DFT-r2SCAN gives interstitial oxygen in amorphous indium gallium zinc oxide (In:Ga:Zn = 3:2:1) (at a site where it rests at charge 0 as a peroxide ion, with O bonded to In at 2.13 Å, and O bonded to In at 2.26 Å, In at 2.36 Å, In at 2.37 Å) (remark: a learned potential made the glass; not checked against measurements, and a related check on crystals missed; one site in one model) a transition level above valence band (0/-2) of 0.86 eV.
G0W0@r2SCAN + r2SCAN relaxation energies predicts that As on Y's site in YAG (Y3Al5O12) (Ia-3d) (remark: a charge may not be stable; the host's gap may be too narrow; not converged with the cell's size; not checked against measurements) has a transition level above valence band (+2/+1) of 2.02 eV and a transition level above valence band (+1/0) of 1.91 eV.
r2SCAN+rVV10 with HSE06 band edges predicts that a Ti_Mo center in rhombohedral moly disulfide (remark: less sure for a partly filled d or f shell; this method missed its lab check) has a transition level above valence band (-1/-2) of 0.76 eV and a transition level below conduction band (-1/-2) of 0.67 eV.
DFT-r2SCAN gives a Va_F center in fluorite calcium difluoride (in its lowest form at each charge) (remark: not checked against measurements) a transition level above valence band (+1/0) of 6.45 eV, a pressure coefficient of the transition level's height above the valence band (+1/0) of 3 meV/GPa and a pressure coefficient of the transition level's depth below the conduction band (+1/0) of 64 meV/GPa.
DFT-r2SCAN predicts that Be on Al's site next to a vacancy of Al in wurtzite AlN (P63mc) (net spin 1 μB at charge +1 and 0 μB at charge 0, in a metastable form at charge 0) (remark: the same atoms are lower as another defect; this method missed its lab check) has a transition level above valence band (+1/0) of 1.08 eV and a transition level below conduction band (+1/0) of 3.82 eV.
DD-r2SCAN gives the Va_Ge–Bi_Ge pair in diamond-cubic germanium (net spin 1 μB at charge -2 and 0 μB at charge -3) (remark: depends on the cell's size) a transition level above valence band (-2/-3) of 0.56 eV and a transition level below conduction band (-2/-3) of 0.15 eV.
rev-vdW-DF2 predicts that K adatom on free-standing monolayer 2H-WSe2 (remark: a shallow level, mostly set by the cell's size; depends on the cell's size; such values missed their lab check) has a transition level above valence band (+1/0) of 1.22 eV, a transition level below conduction band (+1/0) of 0.37 eV and a transition level relative to the vacuum level (+1/0) of -4.09 eV.
DD-RSH-CAM gives a Sn_Sb center in AlSb (aluminium antimonide) (F-43m) (remark: spin-orbit coupling matters here, and is left out; may be too deep; a lower state may be missing; this method missed its lab check) a transition level above valence band (0/-1) of 0.29 eV and a transition level below conduction band (0/-1) of 1.50 eV.
r2SCAN+rVV10 on r2SCAN geometries predicts that an added In atom in a-Al3O3N (mean over cells' lowest sites) (remark: not checked against measurements; a learned potential made the glass) has a transition level above valence band (+3/+1) of 1.64 eV.
HISS gives a P_O center in alpha-aluminum(III) oxide (R-3c) (net spin 1 μB at charge +4 and 0 μB at charge +3) (remark: it has rearranged away from the named sites; an unsure charge correction; this method missed its lab check) a transition level above valence band (+4/+3) of 3.65 eV and a transition level below conduction band (+4/+3) of 5.80 eV.
DFT-HSE06 predicts that a Mn_Si center in sinoite (disilicon dinitride oxide) (remark: less sure for a partly filled d or f shell; the host's gap may be too narrow; this method missed its lab check) has a transition level above valence band (+1/0) of 1.02 eV, a transition level below conduction band (+1/0) of 5.57 eV, a transition level above valence band (0/-1) of 2.13 eV, a transition level below conduction band (0/-1) of 4.46 eV, a transition level above valence band (-1/-2) of 3.81 eV and a transition level below conduction band (-1/-2) of 2.78 eV.
dielectric-dependent range-separated hybrid r2SCAN predicts that Ge_S in free-standing monolayer 2H-WS2 (remark: such values missed their lab check) has a transition level above valence band (+1/0) of 0.36 eV, a transition level below conduction band (+1/0) of 2.57 eV, a transition level relative to the vacuum level (+1/0) of -6.07 eV, a transition level above valence band (0/-1) of 1.62 eV, a transition level below conduction band (0/-1) of 1.31 eV and a transition level relative to the vacuum level (0/-1) of -4.82 eV.